Calculations on Re_Ga in IGZO (space group P2/m) (Ga and Zn ordered in rows, charge +3, spin 1/2, about Cs symmetry, nucleus: Zn with 4 O at 1.91 to 2.10 Å, 3.34 Å from the atom with the most spin, mean of 2 alike) with HSE06 hybrid DFT (remark: the isotropic part lacks core polarization) yield an isotropic ⁶⁷Zn hyperfine coupling a of 1.91 MHz and an axial ⁶⁷Zn hyperfine coupling b (A∥ = a + 2b) of 0.14 MHz.

Calculations on one NH3 molecule in organosilicate glass (SiCOH) with CH3/Si = 1 (Si22C22O33H66 model) (at one cell's bottleneck, centred 1.61 Å from the nearest atom of the undisturbed glass, closest contact H to H 1.97 Å) with transition-state theory on r²SCAN+rVV10 (remark: not checked against measurements; the glass is a bond-switching model; one of the path's saddles is unconfirmed, so the barrier may be too low; a lower path may be missing; the top is approximate, as no saddle converged; uncertain by an order of magnitude or more; a real film may be far more permeable) yield a log10 of the permeability in mol/(m s Pa) (that cell's, dilute gas, 25 °C) of -15.6, a log10 of the permeability in mol/(m s Pa) (that cell's, dilute gas, 200 °C) of -15.3 and a log10 of the permeability in mol/(m s Pa) (that cell's, dilute gas, 400 °C) of -15.1.

With r2SCAN meta-GGA, we obtain for an O atom (neighbours In at 2.17 Å (which has 6 O), In at 2.18 Å (5 O), In at 2.19 Å (5 O), In at 2.24 Å (6 O)) in amorphous In-Ga-Zn oxide (In:Ga:Zn = 2:1:1) (defect-free, quenched sample 3) (remark: not checked against measurements; a learned potential made the glass) an initial-state O 1s binding-energy shift (relative to its element's mean in the defect-free film) of -0.40 eV.

Calculations on electron-impact ion-pair formation from gas-phase TiF4(C2H4) producing TiF4⁻ and C2H4⁺ with r²SCAN-D4//ωB97X-D3(BJ) (remark: not checked against measurements) yield a thermochemical threshold energy at 0 K of 9.19 eV.

Calculations on the etch step (*O)Si(CH3)3 + HF(g) + NH3(g) → (*O)SiF(CH3)2 + CH4(g) + NH3(g) (HF replacing CH3, with NH3 as the proton's relay) on methyl-capped low-cristobalite SiO2(101) with 2.4 trimethylsiloxyl groups and 2.4 OH per nm² (1.63 nm² cell) with ωB97M-V//r²SCAN+rVV10 with a CCSD(T) cluster correction (remark: not checked against measurements; a better way to the gas may need less) yield a desorption energy of both gaseous products of 0.65 eV.

Calculations on Co_4/(2×2)-O/Ru(0001) (θ_O = 0.25 ML, O at hcp sites) (unreacted with the surface) with RPBE (remark: the same calculation in r2SCAN+rVV10 missed its lab check; a larger cell may hold a lower, longer shape; rests on an intact structure that is metastable against reacting with the surface) yield an energy of the heaped or upright form less the flat-lying form of 0.36 eV.

Calculations on CO(ads) on Rh(211) (1.07 nm² cell) with optB88-vdW//rev-vdW-DF2 (remark: at best metastable in rev-vdW-DF2; a forced packing, past saturation; may be far too high, as forms that rebuild the surface were set aside) yield a mean adsorption energy per adsorbate (negative if bound) (17.8 per nm²) of -0.94 eV.

With GGA-PBEsol, we obtain for polar orthorhombic (Pca21) Hf0.5Zr0.5O2 with Gd on 6.25% of the cation sites and compensating vacancies on 1.56% of the O sites ((111) film at +1% biaxial strain, one quasi-random Hf15Zr15Gd2O63 cell, uniform polarization reversal with the polar and spacer layers swapping roles) (remark: the same calculation in r2SCAN+rVV10 missed its lab check; real films switch at far lower fields) an intrinsic coercive field from the path's steepest slope (forward) of 9.5 MV/cm and an intrinsic coercive field from the path's steepest slope (backward) of 6.1 MV/cm.

With RPBE on rescaled rev-vdW-DF2 geometries, we obtain for Cu in place of one Si atom 0.6 Å below the Ni-terminated δ-Ni2Si(100) surface (axes b < a < c) (remark: the same calculation in rev-vdW-DF2 missed its lab check on pure metals) a segregation energy (from the like site 3.5 Å deep, negative if this site is favored) of 0.28 eV.

With PBE0-D3(BJ)//ωB97X-D3(BJ), we obtain for the gas-phase dissociative ionization e⁻ + HfHCl2 → HfCl2 + H⁺ + 2 e⁻ (remark: not checked against measurements) a thermochemical threshold energy at 0 K of 16.65 eV.

Calculations on TiCl4 adsorbed on bare TiN(100) slab (1.16 nm² cell) with optB88-vdW//r²SCAN+rVV10 (remark: not checked against measurements) yield a molecular adsorption energy (negative if bound) of -4.01 eV.

With r²SCAN + T-matrix and Boltzmann transport, we obtain for W on Al's site in wurtzite AlN (space group P63mc) (charge +1, 2 unpaired electrons, no free-carrier scattering, 1e20 defects/cm³, averaged over directions) (remark: this method missed its lab check on dopants that give free carriers; the defect's scattering is probably a little low; leaves out scattering by the defect's spin or reorientation) a lattice thermal conductivity at 300 K (with only the defect's force-constant change) of 204 W/(m K).

Calculations on an In atom (bonded to 5 O and 1 H; to 5 O without the defect; 1.80 Å from the defect) at interstitial H (charge -1; as H on metal; nearest metals Ga at 1.6 Å, In at 1.8 Å, Ga at 3.3 Å, In at 3.3 Å and In at 3.5 Å) in amorphous In-Ga oxide (In:Ga = 1:1) with HSE06 on r²SCAN geometries (remark: such values missed their lab check, which had only other elements; a learned potential made the glass; usually not the lowest form at this charge; includes a lasting rearrangement of the glass) yield a quadrupole coupling C_Q of ¹¹⁵In of 177 MHz.

With r2SCAN meta-GGA, we obtain for the Σ15 (5-12)[11-2] symmetric tilt grain boundary in fluorite NiSi2 (remark: not checked against measurements) a work of separation to the crystal's plain, relaxed faces of 1.97 J/m² and a work of cleaving the perfect crystal on the boundary's planes of 3.02 J/m².

Calculations on gaseous RhI2 (name: rhodium diiodide) with r²SCAN-D4//ωB97X-D3(BJ) (remark: not checked against measurements; probably a little low, as the bonds to iodine come out too short) yield an anion vertical detachment energy of 3.30 eV.

With transition-state theory on r²SCAN+rVV10, we obtain for the reaction N-H* + MoO2Cl2 → N-MoO2Cl* + HCl at a full inhibitor layer of 1,2-ethanedithiol (bound by ethanedithiol + NH2* → C2H5S2* + NH3; 3.4 per nm²) on amorphous Si3N4 with 4.3 NH2 and 4.3 NH per nm² (1.16 nm² cell, gas at 10 Pa) (remark: not checked against measurements; its edge-sharing tetrahedra may be unusually reactive; one patch of a glass that a learned potential made; the reference layer relaxed to a lower form; the slab has a lower form; with estimated vibrations) a log10 of the prefactor of the reaction from the adsorbed state in s⁻¹ (400 °C) of 13.2 and a log10 of the rate constant of the reaction from the adsorbed state in s⁻¹ (400 °C) of 2.9.

Calculations on gaseous Re(OMe)⁻ (sextet, anion of: methoxorhenium) with ωB97X-D3(BJ) yield a Hirshfeld charge on the Re atom of -0.54 e, a Hirshfeld charge on the methoxo ligand of -0.46 e, a Hirshfeld spin population on the Re atom of 4.81 and a Hirshfeld spin population on the methoxo ligand of 0.19.

With HSE06 (relaxed in HSE06), we obtain for vacant O site in amorphous In–Zn oxide (In:Zn = 1:3) (153-atom sample no. 1, Fermi level at the conduction band minimum, against ½O2) (remark: a learned potential made the glass; not checked against measurements) a lowest formation energy plus long-range migration barrier (charge +2) of 3.10 eV.

With LAK ΔSCF on r²SCAN geometries, we obtain for a Ga atom (with a share of the trapped electrons; neighbours O at 1.84, 1.89 and 1.94 Å; nearest metal Ga at 2.46 Å; 1.8 Å from the defect) at an O vacancy holding one H (charge -1; as H on metal; the missing O was bonded to 3 Ga; nearest metals Ga at 1.3 Å, Ga at 1.8 Å, Ga at 2.5 Å, Ga at 3.0 Å and Ga at 3.1 Å) in Ga2O3 (amorphous) (remark: not checked against measurements; a learned potential made the glass; metals trap two of the electrons, and in HSE06 such forms are almost never as stable as charge +1; without the cell's charged background, about 0.2 eV higher per unit of positive charge) a core-level Ga 2p binding-energy shift (relative to its element's mean in the defect-free film) of -0.43 eV.

With B2GP-PLYP-D3(BJ)//ωB97X-D3(BJ), we obtain for the gas-phase dissociative ionization e⁻ + Nb(OH) → Nb⁺ + OH + 2 e⁻ (remark: not checked against measurements; an atom's spin-orbit lowering may be too small) a thermochemical threshold energy at 0 K of 11.44 eV.

Calculations on the Si–Cl bond-breaking reaction between the F⁻ anion and SiH3-Cl with water as solvent (3 further explicit waters, etchant at 1 mol/L, associative path) with PBE0-D3(BJ)/SMD//B3LYP-D4 (remark: this method missed its lab check; the change with temperature is unreliable; rough, as its top isn't a saddle) yield a log10 of the Eyring rate per bond in s⁻¹ (80 °C, 1 mol/L of etchant) of 7.2.

With B2GP-PLYP-D3(BJ)//ωB97X-D3(BJ), we obtain for dissociative electron capture by gaseous WOCl4(OH2) to form the WOCl4⁻ anion and neutral H2O (remark: not checked against measurements) a thermochemical threshold energy at 0 K of -2.89 eV.

Calculations on gaseous AlCl2(OH) (name: dichloro(hydroxo)aluminium) with binary-encounter-Bethe (BEB) theory on Hartree-Fock orbitals with an ωB97M-V threshold (remark: not checked against measurements) yield a peak total electron-impact ionization cross section of 9.96 Å² and an electron energy at the peak of the ionization cross section of 75 eV.

With ωB97M-V/SMD//B3LYP-D4, we obtain for the second transition state in the aqueous cleavage of the P-O bond of [PH(O)2-OPH(O)2]²⁻ by water (3 further explicit waters, in pure water, associative path; at this point: P-O breaks) (remark: continuum solvation is poor at so high a charge) a P-O Wiberg bond order (bond to the leaving group) of 0.26, an intrinsic atomic orbital charge on the central P of 1.93 e and an intrinsic atomic orbital charge on the leaving O of -1.08 e.

With transition-state theory on RPBE//r²SCAN+rVV10, we obtain for the reaction Ge2H6(g) → Ge2H5* + H* (dissociative adsorption) at two neighbouring top atoms (bare Si and bare Si) on hydrogen-passivated silicon (111) surface outside the reaction site (1.15 nm² cell) (remark: r2SCAN+rVV10 missed its lab check on barriers) a log10 of the rate of crossing the barrier in s⁻¹ (from the gas at 1 Torr, per free site, 400 °C) of 0.1, a log10 of the rate of crossing the barrier in s⁻¹ (from the gas at 1 Torr, per free site, 600 °C) of 0.5, a log10 of the rate of crossing the barrier in s⁻¹ (from the gas at 1 Torr, per free site, 800 °C) of 0.7 and a log10 of the rate of crossing the barrier in s⁻¹ (from the gas at 1 Torr, per free site, 1000 °C) of 1.0.

Calculations on the reaction CH2FCHF2(g) + e⁻ → CH2FCHF⁻(g, weakly bound fragment complex) + F(g) (parent molecule: 1,1,2-trifluoroethane) with CCSD(T)//ωB97X-D3(BJ) (remark: not checked against measurements) yield a thermochemical threshold energy at 0 K of 2.87 eV.

With PBE0-D3(BJ), we obtain for gaseous Sc(iBu)Cl2 a Sc-C distance (centre to ligand) of 2.124 Å, a Sc-Cl distance (centre to ligand) of 2.307 Å, an intrinsic atomic orbital charge on the central Sc of 1.27 e and a Bader charge on the central Sc of 1.93 e.

With PBEsol ΔSCF on r²SCAN+rVV10 geometries, we obtain for a C atom (in C8H10O2Ru; bonded to 2 H, C and Ru; one of 2 alike) of the adsorbed product of the step Ru(dmbd)(CO)3 → Ru(dmbd)(CO)2* + CO* (dmbd = 2,3-dimethylbutadiene) on adsorbate-free Mo (110) facet (coverage 0.89 per nm²) (remark: not checked against measurements; the product may have lower forms) a core-level C 1s binding-energy shift (relative to C bonded to 2 H, C and Ru in gaseous Ru(dmbd)(CO)3, after adding the adsorbate-free surface's work function) of -1.49 eV.

Calculations on an adlayer of Cp on Si-terminated tetragonal WSi2(112) (1.24 nm² cell) with rev-vdW-DF2 (remark: not checked against measurements; the surface itself rearranges; a forced packing, past saturation) yield a mean formation energy per adsorbate (5.6 per nm², against CH4(g) and H2(g)) of 5.82 eV and a mean formation energy per adsorbate (6.4 per nm², against CH4(g) and H2(g)) of 6.35 eV.

With r²SCAN+rVV10, we obtain for octafluorocyclobutane adsorbed on bare bixbyite Y2O3(111) (coverage 0.52 per nm², intact) a deformation energy of the surface of 0.01 eV, a deformation energy of the adsorbate of 0.04 eV, an interaction energy of the deformed adsorbate and surface of -0.75 eV and a nonlocal dispersion term of the adsorption energy of -0.37 eV.

With HSE06 ΔSCF on r²SCAN+rVV10 geometries, we obtain for a B atom (bonded to 3 Cl, and to O of the surface) of intact adsorbed BCl3 on hydroxylated α-Al2O3(0001), with 15.3 bridging OH per nm² (coverage 0.73 per nm²) (remark: its lab check passed, but had no case like this; a bond of the surface opens) a core-level B 1s binding energy (from the vacuum level of the adsorbate-free surface, calibrated to one measured line) of 197.31 eV.

With ωB97X-D3(BJ), we obtain for the transition state of the gas-phase abstraction Co(acac)2 + H → Co(CH3C(O)CHC(CH2)O)(acac) + H2 (quintet path; acac: acetylacetonate) a C-H distance (breaking bond) of 1.32 Å, a C-H Mayer bond order (breaking bond) of 0.51, a H-H distance (forming bond) of 0.97 Å and a H-H Mayer bond order (forming bond) of 0.48.